{"compound": "BiKTe2", "space_group": "R-3m", "method": "r²SCAN+rVV10", "theoretical energy band gap [eV]": 1.43}